Simulation summary

chromium niobium hafnium nitride Cr₃NbHf₂N₆ in P3m1
functional: DFT-PBEsol
volume: 9.8 Å³ per atom